Crystal & Case & Method & Remark & Result \\
\hline
2H-aluminum nitride & substitutional Ga on the Al site, neutral, 1e20 defects/cm³, averaged over directions & r²SCAN + T-matrix and Boltzmann transport & this method missed its lab check & phonon thermal conductivity degradation (T = 300 K) 47 %; Δ(1/κ) at 300 K 2.5 m K/kW \\
amorphous InGaZnO4 of low density (4.75 g/cm³) & O atom (bonded to 2 In and 2 Ga; to 2 In and 1 Ga without the defect; 2.79 Å from the defect) at interstitial H (charge -1; as H on metal; nearest metals Ga at 1.6 Å, In at 2.2 Å, Zn at 3.5 Å, Zn at 3.8 Å and In at 4.0 Å) & r2SCAN meta-GGA & such values missed their lab check; a learned potential made the glass; usually not the lowest form at this charge; the sign means little, as η is near 1 & ¹⁷O quadrupolar coupling constant C_Q 2.75 MHz; asymmetry η_Q of the quadrupole coupling tensor 0.96 \\
Ni(acac)2 adsorbed on bare NiSi(010), in the setting Pnma, whose b is the shortest axis & coverage 0.44 per nm², intact & vdW-DF2 & not checked against measurements; the thin slab distorts; the surface is metastable, as it has a lower form & ΔE_ads (negative means binding) -1.52 eV \\
methylated amorphous SiO2 (a model of SiOCH), with 2.8 Si-CH3 and 1.4 OH per nm² & reaction [C4H10O3P]* + Ru(chd)(CO)3 → [C4H10O3P]Ru(chd)(CO)2* + CO (Ru(chd)(CO)3 = tricarbonyl(1,3-cyclohexadiene)ruthenium) at a full inhibitor layer of butylphosphonic acid (bound by BuPO3H2 + OH* → PC4H10O3* + H2O; 0.7 per nm²), 1.45 nm² cell & optB88-vdW//r²SCAN+rVV10 & not checked against measurements; an unconfirmed saddle; one patch of a glass that a learned potential made; the slab may have a lower form & ΔE_TS (vs. separated reactants) 1.53 eV; energy barrier with respect to the adsorbed state 2.42 eV \\